| Compound | Space group | System | Method | Result |
|---|---|---|---|---|
| cubic PO₂ | No. 204 | - | TASK | onset of strong absorption (10 per μm) 5.063 eV; reflectance at 589 nm 8.023 %; refractive index at 589 nm 1.790; extinction coefficient at 589 nm 0.000; refractive index at 193 nm 1.590; extinction coefficient at 193 nm 0.791 |
| orthorhombic MnFe₅CoNi | No. 71 | ε_biax = +1.5% in the (001) plane | GGA-PBEsol | volume 11.1 Å³/atom |
| AlAsO4 | Cmcm | - | AK13 | mean electron mass 0.55 m_e |
| hexagonal FeCoPt | No. 194 | pressure: 1.5 GPa | LDA | net moment 1.59 μB/atom |